Calculated properties

Task: estimate the r2SCAN result for substitutional Sc on the Si site at the Si-core vacancy-type Frank partial in silicon carbide [P6$_{3}$mc] (4H polytype, Burgers vector 1/4[0001], line along ⟨11-20⟩, fault plane (0001), lowest core structure found, one defect per 12.3 Å of line) (remark: this method missed its lab check in Si; the clean core has a lower form, which was corrected for).
Answer: binding energy to the dislocation (positive = attractive) for a mid-gap Fermi level, charge state 0 at the core and -1 in the bulk 2.31 eV, defect–dislocation interaction energy at defect charge q = 0, with attraction counted as positive 3.37 eV and defect–dislocation interaction energy at defect charge q = -1, with attraction counted as positive 2.13 eV

Q: What does HSE06 on r2SCAN geometries give for Ir dopant on the Si lattice site at the Shockley partial with 90° between its line and Burgers vector in silicon [Fd$\bar{3}$m] (Burgers vector 1/6⟨112⟩, line along ⟨110⟩, glide plane (111), core structure: glide set, with the single-period reconstruction, one defect per 15.4 Å of line) (remark: the same calculation in r2SCAN missed its lab check)?
A: The defect–dislocation binding energy at E$_{F}$ = E$_{V}$ + 0.1 eV, positive for attraction is 0.54 eV and the defect–dislocation binding energy at E$_{F}$ = E$_{V}$ + 0.98 eV, positive for attraction is 1.60 eV.

Task: estimate the r2SCAN result for oxygen replacing phosphorus at the gallium core of the Lomer edge dislocation in gallium phosphide [F$\bar{4}$3m] (Burgers vector 1/2⟨110⟩, line along ⟨110⟩, glide plane (001), core structure: 5/7 ring, one defect per 15.4 Å of line) (remark: this method missed its lab check in Si; includes the potential of a charged line, which depends on the cell; the crystal between the cell's cores is strongly sheared).
Answer: defect–dislocation binding energy at E$_{F}$ = E$_{V}$ + 0.34 eV, positive for attraction 1.88 eV and defect–dislocation binding energy at E$_{F}$ = E$_{V}$ + 1.14 eV, positive for attraction 1.79 eV

Q: What does RPBE on PBEsol geometries give for Re on Ta's site at the 1/2⟨111⟩ screw dislocation in Ta [Im-3m] (Burgers vector 1/2⟨111⟩, line along ⟨111⟩, one defect per 8.5 Å of line) (remark: the same calculation in r2SCAN missed its lab check; only the best place tried, as it's hardly bound or is repelled)?
A: The E$_{b}$ to the dislocation, positive if attractive is -0.02 eV.

Task: estimate the dielectric-dependent r2SCAN hybrid on r2SCAN geometries result for Se dopant on the Ge lattice site at the Shockley partial with 90° between its line and Burgers vector in germanium [Fd$\bar{3}$m] (Burgers vector 1/6⟨112⟩, line along ⟨110⟩, glide plane (111), core structure: glide set, with the double-period reconstruction, one defect per 16.1 Å of line) (remark: the same calculation in r2SCAN missed its lab check in Si; an electronic state is unsure).
Answer: binding energy to the dislocation (positive = attractive) for a mid-gap Fermi level, charge state 0 at the core and +1 in the bulk 1.14 eV

Task: estimate the r2SCAN result for F in an interstitial site at the As core of the perfect 60° dislocation in gallium arsenide [F$\bar{4}$3m] (Burgers vector 1/2⟨110⟩, line along ⟨110⟩, glide plane (111), core structure: glide set, with a 5/7 ring and a single period, one defect per 16.0 Å of line) (remark: this method missed its lab check in Si; includes the potential of a charged line, which depends on the cell).
Answer: binding energy to the dislocation (positive = attractive) for a mid-gap Fermi level, charge state +1 at the core and -1 in the bulk 0.75 eV and defect–dislocation interaction energy at defect charge q = -1, with attraction counted as positive 0.51 eV

Task: estimate the HSE06 on r2SCAN geometries result for Fe on Al's site at the As core of the 30° Shockley partial in AlAs [F-43m] (Burgers vector 1/6⟨112⟩, line along ⟨110⟩, glide plane (111), core structure: glide set, with its core atoms paired along the line, one defect per 16.1 Å of line) (remark: the same calculation in r2SCAN missed its lab check in Si).
Answer: defect–dislocation interaction energy at defect charge q = 0, with attraction counted as positive 0.06 eV

Task: estimate the r2SCAN result for substitutional Ni on the In site at the P-core 30° Shockley partial in indium phosphide [F$\bar{4}$3m] (Burgers vector 1/6⟨112⟩, line along ⟨110⟩, glide plane (111), core structure: glide set, with its core atoms paired along the line, one defect per 16.7 Å of line) (remark: this method missed its lab check in Si; includes the potential of a charged line, which depends on the cell).
Answer: defect–dislocation binding energy at E$_{F}$ = E$_{V}$ + 0.49 eV, positive for attraction 0.49 eV and defect–dislocation binding energy at E$_{F}$ = E$_{V}$ + 0.99 eV, positive for attraction 0.49 eV